Computed values

Q: What does DFT-HSE06 give for P in place of Ge at the interface of PdGe(001) on Ge(111) (1.2×10¹⁴ per cm²) (remark: the reference site may not be converged; an idealized interface; the same calculation in r2SCAN failed its lab check)?
A: The ΔE_seg (bulk Ge → interface) is -1.15 eV, the energy of segregation to the interface from within PdGe is -0.80 eV and the transfer energy from bulk Ge to bulk PdGe is -0.35 eV.

Task: estimate the DFT-r2SCAN result for interstitial F at the Si/Si0.75Ge0.25(001) interface (areal density 0.83 × 10¹⁴ cm⁻²) (remark: the alloy is an ordered stand-in).
Answer: energy of segregation to the interface from within Si0.75Ge0.25 -0.03 eV and ΔE_seg (bulk Si → interface) -0.02 eV

Task: estimate the DFT-r2SCAN result for the chlorine interstitial at the interface between SiO2 and the Si0.75Ge0.25(001) substrate (areal density 1.66 × 10¹⁴ cm⁻²) (remark: another sort of site lies lower; a nearly equal site gives another shift; a lone dopant may differ; an idealized interface; this method failed its lab check).
Answer: energy of segregation to the interface from within Si0.75Ge0.25 -2.16 eV

Task: estimate the DFT-HSE06 result for Sc substituting for Ga or In at the In0.5Ga0.5P/GaAs(001) interface (areal density 1.56 × 10¹⁴ cm⁻²).
Answer: energy of segregation to the interface from within GaAs -0.37 eV, energy of segregation to the interface from within In0.5Ga0.5P 0.13 eV, dopant energy in bulk In0.5Ga0.5P relative to bulk GaAs -0.50 eV and band offset shift (In0.5Ga0.5P − GaAs) 0.01 eV